Computed values

1. clean Si(001)-(2×1) under −3.0% biaxial strain, reaction SiH2Cl2(g) → SiHCl2* + H* (dissociative adsorption) at the two atoms of one dimer (bare Si and bare Si), cell cross-section 2.22 nm² parallel to the surface: r2SCAN+rVV10 ZPE shift of the forward reaction barrier, from the adsorbed state -0.02 eV, zero-point energy correction to the transition-state energy relative to the separated reactants -0.01 eV, zero-point correction to E_ads before reaction 0.01 eV, zero-point energy correction to the reaction energy from the separated reactants to the product 0.02 eV
2. α-cristobalite SiO2(101) with 4.9 single silanols per nm², reaction O-SiH2I* + H2O → O-SiH2(OH)* + HI (co-reactant's ligand exchange; following O-H* + SiH2I2 → O-SiH2I* + HI; the grafted Si is bonded to one O of the surface), 1.63 nm² cell: r2SCAN+rVV10 (remark: the saddle covers only part of the step) ZPE shift of the forward reaction barrier, from the adsorbed state 0.01 eV, zero-point energy correction to the transition-state energy relative to the separated reactants 0.13 eV